Calculated properties

Q: What does r2SCAN give for Ti6ON2 (P-31m)?
A: The resistivity ρ at 300 K is 49 uOhm cm.